First-principles data

Calculations on an F atom (in F3Sn; bonded to Sn; accepting an H bond from O; one of 3 alike) of reacted SnF4 (split into F3HOSn (with OH from the slab, on O) and F (on Al)) on hydroxylated α-Al2O3(0001) slab carrying 15.3 bridging OH groups per square nanometer of surface (at a coverage of 0.73/nm²) with PBEsol ΔSCF on r2SCAN+rVV10 geometries (remark: its lab check passed, but had no case like this; other products may be lower) yield an EB(F 1s) (adsorbate-free surface E_vac = 0, calibrated to one experimental line) of 689.34 eV. Calculations on an F atom (bonded to C of the surface) of reacted F2 (split into F (on Si) and CH3F (with CH3 from the slab, with no bond to the surface)) on amorphous SiO2 surface at a coverage of 4.1 Si-CH3 groups per nm² (at a coverage of 0.69/nm²) with r2SCAN ΔSCF on r2SCAN+rVV10 geometries (remark: its lab check passed, but had no case like this; one small patch, and a learned potential made the glass; other products may be lower) yield an EB(F 1s) (adsorbate-free surface E_vac = 0, calibrated to one experimental line) of 691.02 eV. Calculations on an F atom (bonded to Zn of the surface; accepting 2 H bonds from O) of reacted HF (split into F (on Zn) and H (on O)) on hydroxylated (0001) slab of wurtzite ZnO (bridging OH: 5.6 nm⁻²) (at a coverage of 0.92/nm²) with r2SCAN ΔSCF on r2SCAN+rVV10 geometries (remark: its lab check passed, but had no case like this; the slab has an unscreened polarization field; the slab's own field lowers the top's lines by roughly 0.2 eV against the substrate's; other products may be lower) yield an EB(F 1s) (adsorbate-free surface E_vac = 0, calibrated to one experimental line) of 686.86 eV. Calculations on an F atom (bonded to Si; one of 2 alike) of intact adsorbed SiF2 on clean Ru(0001) (at a coverage of 0.99/nm²) with r2SCAN ΔSCF on r2SCAN+rVV10 geometries (remark: its lab check passed, but had no case like this) yield a F 1s binding energy (referenced to the Fermi level, calibrated to one measured line) of 685.13 eV. Calculations on an F atom (bonded to Si of the surface) of reacted hexafluorobutadiene (split into C4F5 (on Co and Si) and F (on Si)) on clean CoSi2(111) surface with Si–Co–Si trilayer termination (at a coverage of 0.91/nm²) with r2SCAN ΔSCF on r2SCAN+rVV10 geometries (remark: its lab check passed, but had no case like this; other products may be lower) yield a F 1s binding energy (referenced to the Fermi level, calibrated to one measured line) of 684.50 eV. Calculations on an F atom (bonded to C) of intact adsorbed CF on pristine RuAl (110) facet (at a coverage of 1.00/nm²) with PBEsol ΔSCF on r2SCAN+rVV10 geometries (remark: its lab check passed, but had no case like this; at best metastable, as a reacted form is lower) yield a F 1s binding energy (referenced to the Fermi level, calibrated to one measured line) of 686.03 eV. With r2SCAN ΔSCF on r2SCAN+rVV10 geometries, we obtain for an F atom (in F5Mo; bonded to Mo; F-Mo 1.92 Å) of reacted MoF6 (split into F5Mo (on N) and F (on Si)) on amorphous Si3N4 with NH2 and NH surface densities of 4.3 and 4.3 nm⁻², respectively (at a coverage of 0.86/nm²) (remark: its lab check passed, but had no case like this; one small patch, and a learned potential made the glass; the surface is metastable, as it has a lower form; other products may be lower; less sure, as electrons probably drifted into a level that the hole pulls down) an EB(F 1s) (adsorbate-free surface E_vac = 0, calibrated to one experimental line) of 687.43 eV. With r2SCAN ΔSCF on r2SCAN+rVV10 geometries, we obtain for an F atom (bonded to C, and to Ti of the surface) of intact adsorbed CHF3 on bare TiSi2 (001) substrate (C54 phase) (at a coverage of 0.64/nm²) (remark: its lab check passed, but had no case like this; the thin slab distorts; the surface is metastable, as it has a lower form) a F 1s binding energy (referenced to the Fermi level, calibrated to one measured line) of 688.87 eV.